First-principles data

r²SCAN, with independent particles predicts that Re3TcRu2B9 [#156] has a film's extinction coefficient k at 248 nm of 2.27 and a film's refractive index n at 248 nm of 3.02. r²SCAN with the gap of HSE06, with independent particles predicts that Ca3LaBiTe3 [#123] has a film's extinction coefficient k at 248 nm of 1.78 and a film's refractive index n at 248 nm of 2.51. r²SCAN, with independent particles predicts that Pb3Re3O11 [#201] has a film's extinction coefficient k at 248 nm of 0.89 and a film's refractive index n at 248 nm of 2.12. r²SCAN, with independent particles gives Y6Ga2O [#14] a film's extinction coefficient k at 248 nm of 1.62 and a film's refractive index n at 248 nm of 1.71.